{"compound": "BaSr2Sn3O9", "space_group": "P4/mmm", "system": "+1.5% biaxial strain in the (001) plane", "method": "DFT (PBEsol)", "lattice constant a [Å]": 4.146, "lattice constant c [Å]": 12.15, "density [g/cm³]": 6.461, "mean distance to the nearest neighbour [Å]": 2.215, "shortest distance from Sn to its first shell of neighbours [Å]": 2.012, "longest distance from Sn to its first shell of neighbours [Å]": 2.073}
{"compound": "In3GaP4", "space_group": "Pmm2", "system": "+3% biaxial strain in the (001) plane, other dimensions held", "method": "PBE+D3(BJ)", "mean electron effective mass [m_e]": 0.04}